[r²SCAN] monoclinic ZrO2 (P21/c), C on O's site next to Ta on Zr's site, charge -1, at a 4-fold site of O, C1 symmetry, local vibrational mode: the only one, mainly a stretch of Ta-C: mode kinetic energy fraction on the defect C = 0.81
[LAK on r2SCAN geometries] amorphous InGaZnO_x (In/Ga/Zn molar ratio 4/2/3), O atom (bonded to 1 In and 3 Zn; 2.46 Å from the defect) at an O vacancy holding two H (charge +2; as one H on metal and a hydroxyl; the missing O was bonded to 3 In; nearest metals In at 2.1 Å, In at 2.5 Å, Zn at 2.8 Å, In at 2.9 Å and Zn at 3.4 Å) (remark: such values missed their lab check; a learned potential made the glass): ¹⁷O quadrupolar coupling constant C_Q = 3.28 MHz
[optB88-vdW//rev-vdW-DF2] CH3CH2C(C)(O)CHCC* dissociation into CH3CH2C(C)O* and CHCC* on Ru(10-15) (remark: the same calculation in rev-vdW-DF2 missed its lab check): activation energy (Ea) relative to the adsorbed reactant state = 0.87 eV
[detailed balance with unit sticking on r2SCAN+rVV10//rev-vdW-DF2] Si2Cl6 adsorbate on the Co/Si-terminated CoSi(100) facet (remark: the same calculation in rev-vdW-DF2 missed its lab check on binding energies; some starts fell apart, so it may be short-lived; the slab's lower magnetic state isn't used): base-10 logarithm of the desorption rate constant in s⁻¹ at 200 °C = -1.4, base-10 logarithm of the desorption rate constant in s⁻¹ at 300 °C = 1.9, base-10 logarithm of the desorption rate constant in s⁻¹ at 400 °C = 4.2